Simulation summary

Cr on Si's site in diamond cubic Si (space group Fd-3m) was studied in DD-RSH-CAM (remark: may be too deep; less sure for a partly filled d or f shell; this method missed its lab check), where its acceptor ionization energy (0/1-) equals 0.87 eV and its transition level ε(0/1-) measured down from the CBM equals 0.22 eV.
Within DFT-HSE06, F$_{\mathrm{N}}$-V$_{\mathrm{Ga}}$ in wurtzite GaN (space group P6$_{3}$mc, No. 186) (net spin 1 μB at charge 0 and 0 μB at charge -1) is found to have an acceptor ionization energy (0/1-) of 1.53 eV and a transition level ε(0/1-) measured down from the CBM of 1.69 eV.
Within DD-PBE0 on r2SCAN geometries, an extra Ru atom in amorphous Ga2O3 (mean over cells' lowest sites) (remark: not checked against measurements; a learned potential made the glass; an electronic state is unsure) is found to have a transition level ε(3+/1+) measured from the VBM of 3.44 eV.
Within DFT-r2SCAN, an interstitial Cu solute atom in hydrogenated amorphous silicon carbonitride SiCN:H (39% H) (mean over cells' lowest sites) (remark: not checked against measurements; the glass is a bond-switching model) is found to have a transition level ε(1+/1-) measured from the VBM of 1.86 eV.